Simulation summary

r2SCAN gives CaIn2PdPt in P4/nmm an ε1 at 633 nm of -12 and a dielectric loss factor ε″ at 633 nm wavelength of 12. r2SCAN gives Ni4Pu in C2/m a Pu 6d partial density of states at the Fermi level per eV per Pu atom of 0.34, a Pu 5f partial density of states at the Fermi level per eV per Pu atom of 1.28 and a Ni 3d partial density of states at the Fermi level per eV per Ni atom of 0.70. r2SCAN gives Al3Fe4Ga in Pmmm a ρλ figure of merit along the worst transport axis of 45.0 ×10⁻¹⁶ Ω m². r2SCAN gives Fe4HfMn in F-43m an optical reflectivity R at 450 nm of 53 %, an optical reflectivity R at 550 nm of 59 %, an optical reflectivity R at 633 nm of 61 % and an optical reflectivity R at 650 nm of 61 %. r2SCAN gives LaO19Ta7 in P-6c2 a B/G of 5.56, a vl of 5.45 km s⁻¹, a vt of 2.08 km s⁻¹, a Debye-averaged speed of sound of 2.35 km s⁻¹, a Debye temperature TD of 302 K and a glass limit of κ_lat of 0.99 W m⁻¹ K⁻¹. r²SCAN+rVV10 predicts that In2Se3TeZn in P1 has a stiffness coefficient c44 of 26.7 GPa, a stiffness coefficient c55 of 26.5 GPa, a stiffness coefficient c66 of 30.1 GPa, a stiffness coefficient c14 of 0.3 GPa, a stiffness coefficient c15 of -3.8 GPa and a stiffness coefficient c16 of 3.7 GPa. r2SCAN gives Cu2La2Pd in C2/m a stiffness coefficient c44 of 17.4 GPa, a stiffness coefficient c55 of 23.7 GPa, a stiffness coefficient c66 of 17.7 GPa, a stiffness coefficient c15 of 4.4 GPa, a stiffness coefficient c25 of 7.8 GPa and a stiffness coefficient c35 of 6.5 GPa. r2SCAN gives Ag3Se3Sn in R-3 a G of 17.2 GPa, an E of 45.2 GPa, a Poisson's ratio σ of 0.31, a mass per unit volume of 6.78 g/cc, a bulk modulus of 39.9 GPa and a universal anisotropy of 1.7. r2SCAN predicts that GaPd4Pt4 in I4/mmm has a Ga 4p PDOS per atom integrated over occupied states of 2.1 and a DOS-weighted average of E − EF over occupied Ga 4p states of -4.21 eV. r2SCAN gives BiCY3 in Pm-3m a volume of 23.8 Å^3/atom. r²SCAN+rVV10 gives AgCsScTe3 in P21/m an Ag 4d partial density of states at the Fermi level per eV per Ag atom of 0.12, a Sc 3d partial density of states at the Fermi level per eV per Sc atom of 0.12, a Te 5s partial density of states at the Fermi level per eV per Te atom of 0.005 and a Te 5p partial density of states at the Fermi level per eV per Te atom of 0.47. r²SCAN+rVV10 gives As2GeLa4Te in P2/m a Te 5s partial density of states at the Fermi level per eV per Te atom of 0.00 and a Te 5p partial density of states at the Fermi level per eV per Te atom of 0.015. HSE06 gives CsInO in Cmce a computed band-gap energy of 0.00 eV. r2SCAN gives Ag6F8Zn in R-3 an Ag 4d PDOS per atom integrated over occupied states of 9.9, a VBM-referenced center of mass of the occupied Ag 4d partial DOS of -1.13 eV, a Zn 3d PDOS per atom integrated over occupied states of 9.9, a VBM-referenced center of mass of the occupied Zn 3d partial DOS of -3.91 eV, a F 2p PDOS per atom integrated over occupied states of 5.7 and a VBM-referenced center of mass of the occupied F 2p partial DOS of -3.51 eV. r2SCAN predicts that Ti2Zn3Ga3 in Pmmm has a Ti 3d PDOS per atom integrated over occupied states of 3.3, a DOS-weighted average of E − EF over occupied Ti 3d states of -1.72 eV, a Zn 3d PDOS per atom integrated over occupied states of 9.9, a DOS-weighted average of E − EF over occupied Zn 3d states of -7.67 eV, a Ga 4s PDOS per atom integrated over occupied states of 1.2 and a DOS-weighted average of E − EF over occupied Ga 4s states of -6.93 eV. r2SCAN gives GaPt2Ti3 in P4/mmm a volume scaling exponent of the magnetic moment of 1.26 and a bulk modulus of 168 GPa. r2SCAN predicts that SrMgAgSn2 in I-4m2 has a volume of 26.6 Å^3/atom. r2SCAN gives Ag7Al5Y in Imm2 an average Bader volume of Y of 16.3 Å3, an average Bader volume of Ag of 21.3 Å3 and an average Bader volume of Al of 12.1 Å3. r2SCAN gives MnRh4Ga5 in P4/mmm an incompressibility of 170 GPa. r2SCAN gives Al3IrNi2Sc3 in P-62m an optical reflectivity R at 450 nm of 48 %, an optical reflectivity R at 550 nm of 57 %, an optical reflectivity R at 633 nm of 52 % and an optical reflectivity R at 650 nm of 51 %. r²SCAN+rVV10 predicts that BaP2Sn in I-42d has a mean Bader charge on barium atoms of 1.40 e, a mean Bader charge on tin atoms of 0.96 e and a mean Bader charge on phosphorus atoms of -1.18 e. r²SCAN+rVV10 gives NaNbRb2S4 in P-1 a Vzz(Na) of -0.40 ×10²¹ V/m², an electric field gradient asymmetry η at the sodium nucleus of 0.71, a magnitude of the Na quadrupole coupling constant of 1.02 MHz, a Na NQR frequency ν_NQR (highest line) of 0.548 MHz, a Vzz(Nb) of 2.44 ×10²¹ V/m² and an electric field gradient asymmetry η at the niobium nucleus of 0.65. r²SCAN+rVV10 predicts that K2TlAgCl5 in P4/mmm has a N(EF) including spin-orbit coupling of 0.23 per eV per atom. r²SCAN+rVV10 gives NaCl-type AsTh an interband contribution to ε2 at 0.5 eV of 18, an interband contribution to ε2 at 0.75 eV of 8.3, an interband contribution to ε2 at 1 eV of 4.0, an interband contribution to ε2 at 1.25 eV of 2.4, an interband contribution to ε2 at 1.5 eV of 2.4 and an interband contribution to ε2 at 2 eV of 3.5.